LiAgSe [P4/nmm] (+2% (001) biaxial strain) was studied in DFT-PBEsol, where its cell parameter a equals 4.062 Å, its cell parameter along the c axis equals 6.409 Å, its crystallographic density D_x equals 6.085 g/cm^3, its avg. NN distance r_NN equals 2.595 Å, its shortest bond length from Ag to its first coordination sphere equals 2.664 Å and its longest Ag–X distance (X = first-shell neighbor) equals 2.985 Å. KCa4AsO3 [P-6m2] was studied in mBJ, where its calculated E_g equals 3.08 eV. Within DFT-PBEsol, LuAlO3 [Imma] is found to have a calculated direct band gap of 4.473 eV. Within DFT-r2SCAN, Sn2GeSi5 [Cm] (+2.4% uniaxial strain along [001], other dimensions held) (remark: doubtful: so small a gap may close between the k-points) is found to have a calculated E_g of 0.10 eV. Within DFT-PBE, SrMn2O4 [C2/c] (+1.5% uniaxial strain along [100]) (remark: doubtful) is found to have an orientationally averaged effective hole mass (harmonic average) of 2.350 m_e. Within DFT-PBE, Li2BiNbO6 [Amm2] (under uniaxial strain of +3% in the [010] direction) is found to have an orientationally averaged effective hole mass (harmonic average) of 2.994 m_e, a strain energy E_s of 1.915 meV/atom and a σ_uniaxial (tensile > 0) of 1.402 GPa. Within PET-MAD-S 1.6 (machine-learned potential), AgTlTe [Pnma] is found to have a wavenumber of the lowest-lying optical phonon at the Brillouin zone centre (negative if imaginary) of 22.96 cm-1. Within DFT-r2SCAN, In3NPAs [P3m1] is found to have an average DOS within approximately ±0.2 eV of the Fermi level of 0.110 states/eV per atom. Within MS2, InGaAlP3 [Imm2] (remark: doubtful: it includes the strain energy of another functional's geometry) is found to have an E_form of -0.46 eV atom⁻¹. Within HSEsol, GaP [F-43m] (using the GaAs cell parameters) is found to have a calculated direct band gap of 1.323 eV. As measured, unstrained GaP (F-43m) has a smallest direct gap of 2.77 eV (298 K, spectroscopic ellipsometry). Within DFT-PBE, a 2D sheet of Sb2SeTe2 (ε_biax = +0.5% in plane) (remark: doubtful) is found to have an electron affinity χ of 4.85 eV. Sr3Ni2O5 [Immm] (+2.4% (100) biaxial strain) was studied in PBE+U, where its net magnetization equals 0.14 μB per atom. Within Stillinger-Weber (force field), CdZn5S6 [P3m1] (+3% biaxial strain in the (0001) plane) is found to have a strain energy E_s of 15.53 meV/atom and a mean in-plane stress σ_∥ (positive = tensile) of 4.184 GPa. Ti2Si3C5 [P3m1] (at 5 GPa) was studied in DFT-PBEsol (remark: doubtful), where its direction-averaged optical dielectric constant equals 11.78 and its static refractive index n(0) averaged over directions equals 3.432. Within DFT-PBEsol, Ni2GeSi [Pmc21] (+1.2% (001) biaxial strain) is found to have an average DOS within approximately ±0.2 eV of the Fermi level of 0.293 states/eV per atom, a strain energy E_s of 2.557 meV/atom and a mean in-plane stress σ_∥ (positive = tensile) of 3.006 GPa. Within PBE+D3(BJ), ScNbPSe2 [R3m] is found to have an E_form of -1.13 eV atom⁻¹. Within HSE06@PBE, alpha-AlPO4 (+1% (0001) biaxial strain) is found to have a calculated direct band gap of 7.423 eV. RbCuTe [P4/nmm] was studied in PBE+SOC, where its calculated E_g equals 0.40 eV. CsCl-type CsBr [Pm-3m] was studied in DFT-r2SCAN, where its cell parameter a equals 4.325 Å, its crystallographic density D_x equals 4.367 g/cm^3, its avg. NN distance r_NN equals 3.746 Å, its shortest bond length from Br to its first coordination sphere equals 3.746 Å and its longest Br–X distance (X = first-shell neighbor) equals 3.746 Å. When CsBr (Pm-3m) is measured, a = 4.296 Å (CsCl type) and the density is 4.456 g/cm³ (single crystal, 298 K). YAlO3 [R-3c] was studied in DFT-PBEsol, where its cell parameter a equals 5.257 Å, its cell parameter along the c axis equals 12.60 Å, its crystallographic density D_x equals 5.417 g/cm^3, its avg. NN distance r_NN equals 1.956 Å and its shortest Al nearest-neighbor distance equals 1.888 Å. In the lab, YAlO3 (Pnma) shows a density of 5.37 g/cm³ (298 K, Ce-activated). A sheet of Pb4Te3Se was studied in r²SCAN+rVV10 (remark: doubtful), where its electron affinity χ equals 3.36 eV. Within DFT-PBE, MgCdSn2O6 [R3] (+2% biaxial strain in the (0001) plane, other dimensions held) is found to have an effective mass of electrons of 0.20 m_e. HfMn [P-6m2] was studied in DFT-PBE (remark: not the ground state; without LO-TO splitting), where its highest phonon wavenumber at q = 0 (without LO–TO splitting) equals 176 cm-1. Within DFT-PBE, K2SeBr6 [Fm-3m] is found to have an effective mass of electrons of 0.36 m_e. Within DFT-r2SCAN, orthorhombic NiGe [Pnma] (-1% biaxial strain in the (010) plane) is found to have a calculated E_g of 0.00 eV. Within DFT-PBE, PbGeO4 [Cmmm] (using the TiGeO4 cell parameters) is found to have an avg. NN distance r_NN of 1.866 Å and an avg. NN distance at the Pb site (6 neighbors) of 2.059 Å. SiC [P-6m2] (+2% uniaxial strain along [1-100], other dimensions held) was studied in GFN1-xTB (tight binding), where its strain energy E_s equals 8.263 meV/atom and its σ_uniaxial (tensile > 0) equals 8.183 GPa. Within DFT-PBEsol, YScH6O6 [P-6] is found to have an orientationally averaged effective hole mass (harmonic average) of 1.034 m_e. AgBi2 [Cmcm] was studied in RPBE (remark: doubtful), where its electronic DOS g(E_F) equals 0.433 states/eV per atom. Within DFT-PBE, rock salt TiN (pressurized to 6 GPa) (remark: without LO-TO splitting) is found to have a highest phonon wavenumber at q = 0 (without LO–TO splitting) of 529 cm-1. Within PBE+U, CrVO3 [R3c] is found to have an average volume per atom of 10.5 Å³ per atom. Within PW91, a 2D sheet of GeP (ε_biax = -2.4% in plane) is found to have an electron affinity χ of 3.73 eV.